DFT results

compound; case; theory; remark; result
O-site Cl dopant in amorphous InGaZnO (In/Ga/Zn = 5/1/6); where the host O had bonds of 1.87 Å to Ga and 2.02, 2.10 and 2.14 Å to Zn, Fermi level at the bottom of the conduction band, with respect to 1/2 Cl2 and 1/2 O2; DD-PBE0; "a learned potential made the glass; not checked against measurements; one site in one model; may include the glass's own relaxation; includes a lasting rearrangement of the glass"; formation energy (charge +1) 0.95 eV
interstitial oxygen near the interface between amorphous HfO2 and the underlying amorphous InGaZn4O7; a-HfO2, 0.1 Å from interface 2, 1 O (q = +2) or 2 Hf + 1 In (q = -2) neighbors, EF at a-InGaZn4O7 VBM, chemical potential from the O2 molecule; HISS; "one site in one model; the defect moves or rebonds away from this site; not converged with the cell's size; not checked against measurements"; formation energy (charge -2) 5.15 eV
AlH(Me-amd) adsorbed on Al/Cu-terminated η2-CuAl(001) (axes b < c < a); Me-amd: N,N'-dimethylacetamidinate; optB88-vdW//rev-vdW-DF2; the same calculation in rev-vdW-DF2 missed its lab check; formation energy (against Al(s), CH4(g), NH3(g) and H2(g)) 1.35 eV
H_i near the Si3N4/Al0.25Ga0.75N interface, both polar faces of Al0.25Ga0.75N; 2.0 Å into the amorphous Si3N4 from interface 2, the N face, (000-1), of Al0.25Ga0.75N against Si3N4, bonded to 1 N at charge +1, bonded to 1 N at charge -1, Fermi level at the VBM of Al0.25Ga0.75N, against H2 molecules; DFT (r2SCAN); "one site in one model; the defect moves or rebonds away from this site; the H stays a proton, with its electrons on the stack's own atoms; not checked against measurements"; formation energy (charge 0) 0.04 eV
c-CH(SiH)CHCHCHCH on Ti5Si3(0001) with mixed Si/Ti termination; -; rev-vdW-DF2; "this method missed its lab check; the program warned about an electronic state; some starts fell apart, so it may be short-lived"; formation energy (against SiH4(g), CH4(g) and H2(g)) 3.94 eV
CHCHCHCHCCH on Hf/N-terminated HfN(100); -; RPBE//rev-vdW-DF2; the same calculation in rev-vdW-DF2 missed its lab check; formation energy (against CH4(g) and H2(g)) 8.35 eV
oxygen interstitial (O_i) in low-density amorphous InGaZnO4, density 5.53 g/cc; at a site where it rests at charge 0 as a peroxide ion, with O bonded to Zn at 2.00 Å, Ga at 2.05 Å, In at 2.38 Å, and O bonded to Zn at 1.97 Å, Zn at 2.11 Å, Fermi level at the conduction band minimum, against ½O2; DFT (r2SCAN); "a learned potential made the glass; not checked against measurements, and a related check on crystals missed; a single hole may be bound too weakly; one site in one model; includes a lasting rearrangement of the glass"; formation energy (charge -1) -0.46 eV
interstitial H near the interface of SiO2 on relaxed Si0.25Ge0.75(001); 1.0 Å into the amorphous SiO2 from interface 2, bonded to 1 Ge + 1 Si at charge +1, bonded to 1 Si at charge -1, Fermi level at the VBM of Si0.25Ge0.75, against H2 molecules; hybrid DFT (HSE06); "one site in one model; not checked against measurements"; "formation energy (charge +1) 0.95 eV; formation energy (charge 0) 1.52 eV"
OH on F/Ir(211) at an F precoverage of 12.8 atoms/nm²; slab cell with a surface area of 1.09 nm²; optB88-vdW//rev-vdW-DF2; "the same calculation in rev-vdW-DF2 missed its lab check on clean surfaces; the layer rearranges into a higher form than its reference, and a lower one may exist"; "formation energy (against H2O(g) and H2(g)) -0.02 eV; change in adsorption energy from the clean surface (positive if weaker) 0.69 eV"
EtCp adsorbed on Si-terminated NiSi2(111) precovered with 15.6 Si per nm²; slab cell with a surface area of 1.15 nm²; RPBE//rev-vdW-DF2; the same calculation in rev-vdW-DF2 missed its lab check on clean surfaces; formation energy (against CH4(g) and H2(g)) 7.68 eV
CH2CHN(CH2)CH2 surface species on a Ni2Al3(10-11) slab with aluminum termination; -; optB88-vdW//rev-vdW-DF2; the same calculation in rev-vdW-DF2 missed its lab check; formation energy (against CH4(g), NH3(g) and H2(g)) 2.78 eV
interstitial zinc near the interface between amorphous HfO2 and the underlying amorphous In3GaZn2O8; 3.9 Å into the amorphous HfO2 from interface 2, bonded to 5 O at charge +2, Fermi level at the VBM of amorphous In3GaZn2O8, against hcp Zn; DFT (r2SCAN); "one site in one model; not checked against measurements"; formation energy (charge +2) -3.74 eV
Al(CH3)3F at Al-terminated ZrAl3(110) (D0₂₃ phase); -; r2SCAN+rVV10//rev-vdW-DF2; the same calculation in rev-vdW-DF2 missed its lab check; formation energy (against Al(s), CH4(g), HF(g) and H2(g)) -0.94 eV
interstitial oxygen near the interface between amorphous Al2O3 and the underlying amorphous InGa3Zn2O8; 1.9 Å into the amorphous InGa3Zn2O8 from interface 1, bonded to 2 Ga + 1 Zn at charge +1, bonded to 1 Ga + 1 In + 1 Zn at charge -2, Fermi level at the VBM of amorphous InGa3Zn2O8, against O2 molecules; DFT (r2SCAN); "one site in one model; its depth differs with its charge; not checked against measurements"; formation energy (charge -1) 2.13 eV
H interstitial near the Ge(001) interface with HfO2; 0.2 Å into the Ge from interface 1, the upper (001) face of Ge against HfO2, bonded to 1 O at charge +1, bonded to 1 O at charge -1, Fermi level at the VBM of Ge, against H2 molecules; DFT (r2SCAN); "one site in one model; the H stays a proton, with its electrons on the stack's own atoms; not checked against measurements"; formation energy (charge -1) 0.05 eV
chemisorbed atomic O on an Ru(10-15) surface carrying 1.2 × 10¹⁴ cyclohexa-1,3-diene molecules per cm²; 1.69 nm² cell, chd: 1,3-cyclohexadiene; optB88-vdW//rev-vdW-DF2; the same calculation in rev-vdW-DF2 missed its lab check on clean surfaces; formation energy (against H2O(g) and H2(g)) -0.90 eV
CCCCC* on Al/Co-terminated CoAl(110) precovered with 3.3 I*/nm²; slab cell with a surface area of 0.91 nm²; RPBE//rev-vdW-DF2; the same calculation in rev-vdW-DF2 missed its lab check on clean surfaces; "formation energy (against CH4(g) and H2(g)) 10.99 eV; change in adsorption energy from the clean surface (positive if weaker) 1.08 eV"
RuH2(PF3)2 on Al/Ru-terminated RuAl(110); -; r2SCAN+rVV10//rev-vdW-DF2; "the same calculation in rev-vdW-DF2 missed its lab check; a bond is so stretched that an adsorbate may be little more than its pieces; a ligand is bound by another atom than usual; the slab's lower magnetic state isn't used"; formation energy (against Ru(s), HF(g), PH3(g) and H2(g)) -6.40 eV
copper atom adsorbed on Al-terminated θ-CuAl2(001) precovered with H at 19.2 per nm²; slab cell with a surface area of 1.46 nm²; r2SCAN+rVV10//rev-vdW-DF2; the same calculation in rev-vdW-DF2 missed its lab check on clean surfaces; formation energy (against Cu(s)) -0.47 eV
SiH3SiH2SiH2 on Ni/Si-terminated NiSi(111) + 1.3 iPr-amd/nm² precoverage; 1.54 nm² cell, iPr-amd: N,N'-diisopropylacetamidinate; optB88-vdW//rev-vdW-DF2; the same calculation in rev-vdW-DF2 missed its lab check on clean surfaces; formation energy (against SiH4(g) and H2(g)) -0.98 eV
O vacancy near the interface of nitrided SiO2 on 4H-SiC(11-20); 3.4 Å into the amorphous SiO2 from interface 1, at a site bonded to 2 Si, Fermi level at the VBM of 4H-SiC, against O2 molecules; hybrid DFT (HSE06); "one site in one model; not checked against measurements"; "formation energy (charge +2) 6.35 eV; formation energy (charge +1) 6.54 eV; formation energy (charge 0) 5.63 eV"
CCCHC(C)O adsorbed on Rh(100); -; RPBE//rev-vdW-DF2; the same calculation in rev-vdW-DF2 missed its lab check; formation energy (against CH4(g), H2O(g) and H2(g)) 8.03 eV
Si(CH3)2(OC(CF3)(CHC(CF3)(O))) on Cu(111); -; rev-vdW-DF2; this method missed its lab check; formation energy (against CH4(g), SiH4(g), H2O(g), HF(g) and H2(g)) 8.95 eV
hydrogen interstitial near the h-BN–1L WSe2 interface; 0.5 Å into the monolayer WSe2 from interface 2, bonded to 1 N at charge +1, bonded to 1 B at charge -1, Fermi level at the VBM of monolayer WSe2, against H2 molecules; HSE06+D3(BJ); "one site in one model; not converged with the cell's size; not checked against measurements"; formation energy (charge -1) 2.94 eV
interstitial carbon near the interface between amorphous Al2O3 and the underlying amorphous InGaZn4O7; 0.1 Å into the amorphous Al2O3 from interface 2, bonded to 2 O + 1 Zn at charge +3, bonded to 1 Ga + 1 O + 1 Zn at charge 0, Fermi level at the VBM of amorphous InGaZn4O7, against graphite; HISS; "one site in one model; includes a wider rearrangement of the stack; not checked against measurements"; "formation energy (charge +1) 1.02 eV; formation energy (charge 0) 4.47 eV"
oxygen interstitial (O_i) in amorphous Ga-Zn oxide with Ga:Zn = 1:2; relative to (1/2)O2 with EF at the CB minimum, site whose relaxed q = 0 state is a peroxy group, bonds in Å: first O to Ga 1.89 and Zn 1.98, second O to Zn 1.96 and 1.98; HSE06 (relaxed in HSE06); "a learned potential made the glass; not checked against measurements, and a related check on crystals missed; one site in one model; includes a lasting rearrangement of the glass"; formation energy (charge -2) -2.30 eV
H_i near the a-HfO2/1L-MoS2 interface; 0.4 Å into the monolayer MoS2 from interface 2, bonded to 1 O at charge +1, bonded to 1 S at charge -1, Fermi level at the VBM of monolayer MoS2, against H2 molecules; HISS; "one site in one model; not checked against measurements"; "formation energy (charge +1) -2.98 eV; formation energy (charge 0) 1.48 eV; formation energy (charge -1) 3.30 eV"
Si vacancy near the Al2O3/Si(001) interface; 3.0 Å into the Si from interface 2, the lower (001) face of Si against Al2O3, at a site bonded to 4 Si, Fermi level at the VBM of Si, against Si; HISS; "one site in one model; includes a wider rearrangement of the stack; not checked against measurements"; formation energy (charge -2) 6.80 eV
Al(CH3)2 adsorbed on the (110) face of RhAl terminated by both aluminum and rhodium and already bearing 15.8 rhodium adatoms per square nanometer; slab cell with a surface area of 1.01 nm²; r2SCAN+rVV10//rev-vdW-DF2; "the same calculation in rev-vdW-DF2 missed its lab check on clean surfaces; an adsorbed state may be short-lived"; "formation energy (against Al(s), CH4(g) and H2(g)) -0.73 eV; change in adsorption energy from the clean surface (positive if weaker) -0.51 eV"
HCO on Br/Mo(321) at an Br precoverage of 6.3 atoms/nm²; slab cell with a surface area of 1.11 nm²; RPBE//rev-vdW-DF2; the same calculation in rev-vdW-DF2 missed its lab check on clean surfaces; "formation energy (against CH4(g), H2O(g) and H2(g)) 1.76 eV; change in adsorption energy from the clean surface (positive if weaker) 0.87 eV"
O-site F dopant in amorphous InGaZnO (In/Ga/Zn = 1/1/2); EF = EC, referenced to ½F2 and ½O2, O site with neighbors Zn (1.93 Å), Zn (2.01 Å), In (2.08 Å) and Zn (2.11 Å) in the pristine host; HSE06 (relaxed in HSE06); "a learned potential made the glass; not checked against measurements; one site in one model; includes a lasting rearrangement of the glass"; formation energy (charge +1) -0.95 eV
V_Ga near the interface of SiO2 on the polar faces of Al0.25Ga0.75N; 5.8 Å into the Al0.25Ga0.75N from interface 1, the metal face, (0001), of Al0.25Ga0.75N against SiO2, at a site bonded to 4 N, Fermi level at the VBM of Al0.25Ga0.75N, against α-Ga; DFT (r2SCAN); "one site in one model; the defect moves or rebonds away from this site; not converged with the cell's size; an unsure charge correction; not checked against measurements"; formation energy (charge +4) 6.56 eV